Computed values

r2SCAN+rVV10 gives an O dangling bond (one Si back-bond) near the a-SiO2/1L-MoS2 interface (at a depth of 3.4 Å in amorphous SiO2 from interface 2) (remark: one site in one model; shallow levels aren't counted) a stable charge state with the Fermi level at the VBM of monolayer MoS2 of 0.00 e and an equilibrium charge state (EF at the 1L-MoS2 CBM) of -1 e.

HISS predicts that an O dangling bond (backed by two Hf) near the interface of amorphous HfO2 on monolayer MoS2 (at a depth of 1.4 Å in amorphous HfO2 from interface 2) (remark: one site in one model; shallow levels aren't counted) has a stable charge state with the Fermi level at the VBM of monolayer MoS2 of 1 e and an equilibrium charge state (EF at the 1L-MoS2 CBM) of -1 e.